Computed values

Zr2TaSe6 [R-3], 2D sheet, number of layers: 2
functional: HSE06+D3(BJ)
remark: doubtful: the average over energy may be far from the value at the Fermi level itself, and can even change the other way
density of states within about 0.2 eV of the Fermi level: 0.354 states/eV per atom

(0001) La2Pd6P surface [R-3m], 22.6 Å thick film
functional: OFR2
density of states within about 0.2 eV of the Fermi level: 0.512 states/eV per atom

YRh2Sn [I4/mmm], (100) surface, 8.9 Å film
functional: r2SCAN+SOC
density of states within about 0.2 eV of the Fermi level: 0.368 states/eV per atom

(110) Hf3In4 surface [P4/mbm], 14.3 Å thick film
functional: r2SCAN+SOC
density of states within about 0.2 eV of the Fermi level: 0.717 states/eV per atom

(100) HfNiGe2 surface [P4/nmm], 7.6 Å thick film
functional: r2SCAN
density of states within about 0.2 eV of the Fermi level: 0.586 states/eV per atom

YCu2Zn [Pnma], (100) surface, 6.8 Å film
functional: LDA
density of states within about 0.2 eV of the Fermi level: 0.558 states/eV per atom

Pd4Au5, thin (001)-oriented layer, around 12 Å thick, {100} surface in the parent cubic setting, substitutional Zn on the outermost Au sites
functional: PBEsol
density of states within about 0.2 eV of the Fermi level: 0.523 states/eV per atom

YPt5Al2 [I4/mmm], (100) surface, 6.1 Å film
functional: r2SCAN
remark: doubtful
density of states within about 0.2 eV of the Fermi level: 0.316 states/eV per atom

(100) Sr3Cr2O8 surface [C2], 12.9 Å thick film
functional: r2SCAN
density of states within about 0.2 eV of the Fermi level: 0.344 states/eV per atom
spin polarisation near the Fermi level: 100 %
largest spin moment on one atom: 1.121 μB

Mg4CuZn, thin (100)-oriented layer, t ≈ 13 Å, outermost Mg atoms replaced with Cd
functional: HSE06
density of states within about 0.2 eV of the Fermi level: 0.311 states/eV per atom

(11-20) Ta2AlC MAX phase surface [P6_3/mmc], 7.7 Å thick film
functional: PBEsol
density of states within about 0.2 eV of the Fermi level: 0.681 states/eV per atom

Ta3Al [Cmcm]
functional: LDA
density of states within about 0.2 eV of the Fermi level: 0.527 states/eV per atom

(100) MgGa2Al2 surface [I4/mmm], 4.1 Å thick film
functional: PBEsol
remark: doubtful
density of states within about 0.2 eV of the Fermi level: 0.430 states/eV per atom

Pd5Cu4 [I4/mmm], (101) surface, 6.7 Å film
functional: HSE03
density of states within about 0.2 eV of the Fermi level: 0.449 states/eV per atom

TaNbW4 [P-3m1], (11-20) surface, 9.0 Å film
functional: r2SCAN
density of states within about 0.2 eV of the Fermi level: 0.661 states/eV per atom

(100) CaMnAsH surface [P4/nmm], 3.8 Å thick film
functional: r2SCAN
density of states within about 0.2 eV of the Fermi level: 0.274 states/eV per atom
spin polarisation near the Fermi level: -4.25 %
largest spin moment on one atom: 3.684 μB

(110) InGaAsSb surface [P4mm], 16.1 Å thick film
functional: TM
density of states within about 0.2 eV of the Fermi level: 0.323 states/eV per atom

(100) Ir4Pt5 surface [I4/mmm], 8.2 Å thick film
functional: HSE06
density of states within about 0.2 eV of the Fermi level: 0.925 states/eV per atom

LaRuNiGa2 [P4/nmm]
functional: r2SCAN
density of states within about 0.2 eV of the Fermi level: 0.708 states/eV per atom

ZrRuCoGa [F-43m], (110) surface, 6.5 Å film
functional: PBEsol
remark: doubtful
density of states within about 0.2 eV of the Fermi level: 0.824 states/eV per atom

SrIr2SnSb [P4/nmm]
functional: vdW-DF-cx
density of states within about 0.2 eV of the Fermi level: 0.591 states/eV per atom

(11-20) Cu2SnP2 surface [P-3m1], 3.8 Å thick film
functional: optPBE-vdW
density of states within about 0.2 eV of the Fermi level: 0.601 states/eV per atom

(110) Mg3IrAu2 surface [P4/mmm], 8.8 Å thick film
functional: optB86b-vdW
remark: doubtful
density of states within about 0.2 eV of the Fermi level: 0.450 states/eV per atom

VTe5 [Cmcm], 2D sheet, number of layers: 2
functional: PBEsol
density of states within about 0.2 eV of the Fermi level: 0.244 states/eV per atom
largest spin moment on one atom: 1.173 μB